Calculated properties

Task: estimate the one-shot HSE06 on r²SCAN+rVV10 orbitals and geometries result for a free-standing (100) film of 6 cation layers cut from antipolar orthorhombic (Pbca) Hf0.5Zr0.5O2 (indexed on a 10.0 × 5.2 × 5.1 Å cell, Hf and Zr in alternate planes, at -3% biaxial strain, bare) (remark: not checked against measurements; it may have no barrier to the lower form; only metastable; the k-mesh can miss a band edge).
Answer: average bulk-based EA of the two surfaces 3.12 eV

Task: estimate the one-shot HSE06 on r²SCAN+rVV10 orbitals and geometries result for an m-HfO<sub>2</sub> (111) slab in vacuum (P21/c, 5 cation layers) (biaxially strained by +3%, no adsorbates) (remark: not checked against measurements; the k-mesh can miss a band edge).
Answer: average bulk-based EA of the two surfaces 2.26 eV

Q: What does one-shot HSE06 on r²SCAN+rVV10 orbitals and geometries give for a slab model of the orthorhombic Pbcn ZrO<sub>2</sub> (111) surface (free-standing, 5 cation layers) ((a, b, c) = (5.0, 5.6, 5.2) Å for indexing, 2:1 F-for-O exchange on both faces, 2 O replaced per face per 48 Å² cell) (remark: not checked against measurements; the Pbcn crystal isn't quite a minimum; the k-mesh can miss a band edge)?
A: The average bulk-based EA of the two surfaces is 3.40 eV.